First-principles data

methylated a-SiO$_2$ representing SiOCH, with surface densities of 2.8 nm⁻² for Si-CH$_3$ and 1.4 nm⁻² for OH, reaction O-H* + Ru(PhEt)(Et-chd) → O-Ru(Et-chd)(PhEt·H)* (Ru(PhEt)(Et-chd) = (1-ethyl-1,4-cyclohexadiene)(ethylbenzene)ruthenium), in-plane cell area 1.45 nm²; ωB97M-V//r2SCAN+rVV10 (remark: r2SCAN+rVV10 missed its lab check on barriers; a lower path may exist; one patch of a glass that a learned potential made; the slab may have a lower form); activation barrier from the adsorbed state: 1.83 eV; ΔE‡ relative to the separated reactants: 0.80 eV